Calculations on RbHg2PBr2 in P-4m2, No. 115 with r2SCAN+rVV10 yield a m*_DOS,e of 0.21 m_e, a m*e along the lightest axis of 0.18 m_e, an effective electron mass mn* in the direction of largest mass of 0.32 m_e, an energy separation to the next conduction band at the CBM of 1.51 eV, a valence-band DOS effective mass of 3.33 m_e and a mh* along the lightest direction of 0.30 m_e.
With r2SCAN+rVV10, we obtain for Li2PtH4 in P42/mnm a magnetic moment per atom of 0.0 μB per atom.
With DD-r2SCANH with spin-orbit coupling, we obtain for Pb5Bi2O4F8 in Imm2, No. 44 a DD-r2SCANH minimum direct gap minus fundamental gap of 0.39 eV.
With DFT-r2SCAN, we obtain for CaIn2Sn in P4/mmm a ΔEf of -0.4 eV/atom.
Calculations on Na2TeO3 in Cc, No. 9 with G0W0 from r2SCAN yield a smallest vertical quasi-particle gap at the G₀W₀ level with an r²SCAN reference of 5.34 eV and a G₀W₀/r²SCAN gap difference Eg(direct) − Eg(fundamental) of 0.00 eV.
With DFT-r2SCAN, we obtain for fcc NbH2 a volumetric mass density of 6.71 g/cm3, an energy relative to competing phases of -31 meV per atom, an E_coh of 3.97 eV/atom and a DOS at the Fermi level of 0.31 per eV per atom. In experiments on it, the cohesive energy is 4.13 eV per atom.
With anisotropic Eliashberg theory in r2SCAN, we obtain for ZrAs2 in P4/nmm a superconducting transition temperature from anisotropic Eliashberg theory with the r2SCAN functional of 1.6 K.
With r2SCAN+rVV10, we obtain for Li2VOF5 in Imm2 a magnetic moment per atom of 0.0 μB per atom.
Calculations on ThAu2Al2 in P4/nmm, No. 129 with isotropic Eliashberg theory in PBEsol yield a superconducting transition temperature from isotropic Eliashberg theory of 0.0 K.
Calculations on Ti2O3(C2O4) in C2/m, No. 12 with r2SCAN+D4 yield an atomic volume of 12 Å^3/atom.
Calculations on CuI in P-3m1, No. 164 with r2SCAN+D4 yield a volumetric mass density of 5.96 g/cm3. Experiment gives CuI (marshite, γ, sphalerite type, F-43m) a density of 5.68 g/cm³.
Calculations on TlAgTe in F-43m, No. 216 with DFT-HSE06 yield a calculated energy band gap of 0.9 eV.
Calculations on HBrO in P212121 with r2SCAN+rVV10 yield a volumetric mass density of 2.92 g/cm3, an energy relative to competing phases of 138 meV per atom and an E_coh of 2.63 eV/atom.
Calculations on GeTe in P6_3mc, No. 186 with r2SCAN+rVV10 yield a ΔEf of 0.1 eV/atom. Experiment gives GeTe (R3m) a formation enthalpy of -32.64 kJ/mol (298 K).
With DFT-r2SCAN, we obtain for Na4Li2Te5 in Imm2, No. 44 a magnetic moment per atom of 0.0 μB per atom.
With r2SCAN, of the electrons alone, at long wavelengths, we obtain for KCaBO3 in C2/m, No. 12 a refractive index (RI) of 1.657 and a birefringence magnitude of 0.061.